At the r²SCAN level, the Mo_Ga defect in β-gallium sesquioxide (on the Ga site with 6 O neighbours at a mean 2.00 Å, net spin 1 μB at charge +2 and 2 μB at charge +1) (remark: such energies were too low in their lab check) shows a vertical emission energy for radiative electron capture at charge state +2 of 0.69 eV and a Franck-Condon photoionization energy for electron release from charge +1 of 2.51 eV.
According to r²SCAN, Au_Si–Cr_i in diamond cubic elemental silicon (net spin 2 μB at charge +1 and 3 μB at charge 0) (remark: may be a broken-symmetry spin state; such energies were too low in their lab check) has a vertical emission energy for radiative electron capture at charge state +1 of 0.59 eV, a Franck-Condon photoionization energy for electron release from charge 0 of 0.72 eV, an Eem for hole capture at q = 0 (vertical, if radiative) of 0.06 eV and an E_opt (vertical), hole photoionization to the valence band from charge +1 of 0.18 eV.
According to HISS, C_As–v_As in zinc-blende gallium monoarsenide (net spin 0 μB at charge +2 and 1 μB at charge +1) (remark: one charge is never the lowest (negative U); such values missed their lab check) has a vertical emission energy for radiative electron capture at charge state +2 of 0.72 eV, a Franck-Condon photoionization energy for electron release from charge +1 of 1.64 eV, an Eem for hole capture at q = +1 (vertical, if radiative) of 0.08 eV and an E_opt (vertical), hole photoionization to the valence band from charge +2 of 1.00 eV.
At the r²SCAN level, the Tc_Al defect in wurtzite aluminium nitride (net spin 4 μB at charge 0 and 5 μB at charge -1, in a metastable form at charge 0) (remark: such energies were too low in their lab check) shows a vertical emission energy for radiative electron capture at charge state 0 of 0.96 eV, a Franck-Condon photoionization energy for electron release from charge -1 of 2.64 eV, an Eem for hole capture at q = -1 (vertical, if radiative) of 2.26 eV and an E_opt (vertical), hole photoionization to the valence band from charge 0 of 3.95 eV.
At the HSE level, Si_Hf–v_O in hafnium zirconate (HfZrO4) (Pc) (on the O site with 2 Hf + 2 Zr neighbours at a mean 2.19 Å, net spin 1 μB at charge +1 and 0 μB at charge 0, in a metastable form at charge 0) (remark: one charge is never the lowest (negative U); the host also self-traps holes; such energies were too low in their lab check) shows an Eem for hole capture at q = 0 (vertical, if radiative) of 3.31 eV and an E_opt (vertical), hole photoionization to the valence band from charge +1 of 5.05 eV.
According to DD-r2SCAN, N on O's site in MgO (Fm-3m) (net spin 2 μB at charge +1 and 1 μB at charge 0) (remark: such values missed their lab check) has a vertical emission energy for radiative electron capture at charge state +1 of 5.10 eV, a Franck-Condon photoionization energy for electron release from charge 0 of 7.75 eV, an Eem for hole capture at q = 0 (vertical, if radiative) of 0.87 eV and an E_opt (vertical), hole photoionization to the valence band from charge +1 of 3.52 eV.
At the DD-r2SCAN level, Si_Hf–v_O in baddeleyite-type hafnium(IV) oxide (on the O site with 3 Hf neighbours at a mean 2.08 Å, net spin 0 μB at charge -2 and 1 μB at charge -3, in a metastable form at charge -2) (remark: it has rearranged away from the named sites; a lower electronic state was found; one charge is never the lowest (negative U); the host also self-traps holes; such values missed their lab check) shows an Eem for hole capture at q = -3 (vertical, if radiative) of 4.14 eV.
According to HSE, the C_O defect in hexagonal lanthanum sesquioxide (P-3m1) (net spin 1 μB at charge +3 and 2 μB at charge +2, in a metastable form at charge +3) (remark: one charge is never the lowest (negative U); the host also self-traps holes; such energies were too low in their lab check) has an Eem for hole capture at q = +2 (vertical, if radiative) of 0.80 eV and an E_opt (vertical), hole photoionization to the valence band from charge +3 of 3.16 eV.
According to HSE, interstitial Ag in α-Al2O3 (R-3c) (net spin 1 μB at charge 0 and 0 μB at charge -1, in a metastable form at charge 0) (remark: one charge is never the lowest (negative U); such energies were too low in their lab check) has a vertical emission energy for radiative electron capture at charge state 0 of 0.15 eV, a Franck-Condon photoionization energy for electron release from charge -1 of 3.74 eV, an Eem for hole capture at q = -1 (vertical, if radiative) of 4.37 eV and an E_opt (vertical), hole photoionization to the valence band from charge 0 of 7.96 eV.
According to HISS, Mg on Si's site next to Mg on Si's site in 4H-SiC (P63mc) (on the hexagonal site of Si and the quasi-cubic site of Si, net spin 2 μB at charge 0 and 3 μB at charge -1, in a metastable form at charge -1) (remark: the spin is unsure; may be a broken-symmetry spin state; such values missed their lab check) has a vertical emission energy for radiative electron capture at charge state 0 of 2.22 eV, a Franck-Condon photoionization energy for electron release from charge -1 of 3.10 eV, an Eem for hole capture at q = -1 (vertical, if radiative) of 0.58 eV and an E_opt (vertical), hole photoionization to the valence band from charge 0 of 1.46 eV.
At the r²SCAN level, a vacancy of Zr in ZrSiO4 (I41/amd) (net spin 1 μB at charge -1 and 0 μB at charge -2) (remark: one charge is never the lowest (negative U); such energies were too low in their lab check) shows a vertical emission energy for radiative electron capture at charge state -1 of 3.37 eV and an E_opt (vertical), hole photoionization to the valence band from charge -1 of 1.87 eV.
According to HISS, the Ru_Ti defect in rutile titanium(IV) oxide (net spin 1 μB at charge +3 and 2 μB at charge +2) (remark: depends on the cell's size; such values missed their lab check) has a vertical emission energy for radiative electron capture at charge state +3 of 2.78 eV.
At the r²SCAN level, the Sn_Y defect in cubic yttrium sesquioxide (Ia-3) (on the Y site with 6 O neighbours at a mean 2.28 Å, net spin 0 μB at charge +1 and 1 μB at charge 0) (remark: one charge is never the lowest (negative U); the host also self-traps holes; such energies were too low in their lab check) shows an Eem for hole capture at q = 0 (vertical, if radiative) of 2.30 eV.
According to DD-r2SCAN, As_N–v_N in wurtzite gallium mononitride (net spin 0 μB at charge +3 and 1 μB at charge +2, in a metastable form at charge +2) (remark: one charge is never the lowest (negative U); such values missed their lab check) has a vertical emission energy for radiative electron capture at charge state +3 of 1.99 eV and an E_opt (vertical), hole photoionization to the valence band from charge +3 of 1.70 eV.